DFT results

Formula, Symmetry, Functional, Calculated band gap [eV]
KAlSe2, C2/c, r2SCANh, 3.74